[r2SCAN] Ir-doped Σ9 (114)[1-10] symmetric tilt grain boundary in bcc Mo, substituting for Mo 1.9 Å from the boundary plane, one solute atom per 0.84 nm² (remark: this method missed its lab check): segregation energy from a substitutional site in bulk Mo (negative if bound) = -0.79 eV